Computed values

CsSc4GeS4 (R-3m) by r²SCAN -> surface energy of the lowest termination of the easiest face 0.34 J/m², work function of the lowest termination of the easiest face 2.04 eV
CsCu5AuP2 (No. 129) by r²SCAN -> surface energy of the lowest termination of the easiest face 0.28 J/m², work function of the lowest termination of the easiest face 1.15 eV
Hf4Ru5Si (No. 166), element: Si by r²SCAN -> surface energy of the lowest termination of the easiest face 2.36 J/m², work function of the lowest termination of the easiest face 4.25 eV, share of Si in the easiest face as seen from above 19 %
La2Lu3YMoSb2 (No. 38) by r²SCAN -> surface energy of the lowest termination of the easiest face 0.75 J/m², work function of the lowest termination of the easiest face 3.24 eV
Y3ThN4 (R-3m) by r2SCAN+rVV10 -> surface energy of the lowest termination of the easiest face 1.27 J/m², work function of the lowest termination of the easiest face 2.04 eV
ThNbC2 (No. 62) by PBEsol -> surface energy of the lowest termination of the easiest face 1.04 J/m², work function of the lowest termination of the easiest face 2.72 eV
IrSi64 (No. 166) by r²SCAN -> surface energy of the lowest termination of the easiest face 1.18 J/m², work function of the lowest termination of the easiest face 4.40 eV
BaLa5Al2N2 (P4/mmm) by r²SCAN -> surface energy of the lowest termination of the easiest face 0.32 J/m², work function of the lowest termination of the easiest face 2.10 eV
Pb2Sc5Zr2N6 (No. 194) by r2SCAN+rVV10 -> surface energy of the lowest termination of the easiest face 0.37 J/m², work function of the lowest termination of the easiest face 4.77 eV
BaAc5Sb2Te4 (No. 123) by r2SCAN+rVV10 -> surface energy of the lowest termination of the easiest face 0.40 J/m², work function of the lowest termination of the easiest face 2.09 eV
Pt4Cu (No. 87) by r²SCAN -> surface energy of the lowest termination of the easiest face 1.57 J/m², work function of the lowest termination of the easiest face 5.75 eV
Ti3MoSiB7 (Cmcm), element: Si by r²SCAN -> surface energy of the lowest termination of the easiest face 1.73 J/m², work function of the lowest termination of the easiest face 4.70 eV, share of Si in the easiest face as seen from above 41 %
CaHf2N3 (Immm) by r2SCAN+rVV10 -> surface energy of the lowest termination of the easiest face 1.30 J/m², work function of the lowest termination of the easiest face 1.56 eV
La3PTe2 (No. 71) by r²SCAN -> surface energy of the lowest termination of the easiest face 0.46 J/m², work function of the lowest termination of the easiest face 2.72 eV
La3Se2F2 (No. 166) by r²SCAN -> surface energy of the lowest termination of the easiest face 0.63 J/m², work function of the lowest termination of the easiest face 1.49 eV
Ti10Si3B17 (No. 63), element: Si by PBEsol -> surface energy of the lowest termination of the easiest face 1.74 J/m², work function of the lowest termination of the easiest face 4.73 eV, share of Si in the easiest face as seen from above 100 %
RbSc4As3Te2 (R-3m) by r²SCAN -> surface energy of the lowest termination of the easiest face 0.47 J/m², work function of the lowest termination of the easiest face 1.47 eV
W2N3 (Cm) by r²SCAN -> surface energy of the lowest termination of the easiest face 2.54 J/m², work function of the lowest termination of the easiest face 4.83 eV
CsY3Al4Te2 (No. 187) by r²SCAN -> surface energy of the lowest termination of the easiest face 0.37 J/m²
SrLa3Cu2N4 (Amm2) by r²SCAN -> surface energy of the lowest termination of the easiest face 0.66 J/m², work function of the lowest termination of the easiest face 1.79 eV
Cs2Ba4Sc20Hf2Ge6N17 (I4/mmm) by r²SCAN -> surface energy of the lowest termination of the easiest face 0.04 J/m²
Cs2Zr7Ta2C6Bi4 (No. 147) by r²SCAN -> surface energy of the lowest termination of the easiest face 0.06 J/m²
Sc3HgC (No. 221) by r²SCAN -> surface energy of the lowest termination of the easiest face 1.04 J/m², work function of the lowest termination of the easiest face 3.13 eV
BaLa7SbAs5S2 (No. 51) by r2SCAN+rVV10 -> surface energy of the lowest termination of the easiest face 0.42 J/m², work function of the lowest termination of the easiest face 1.40 eV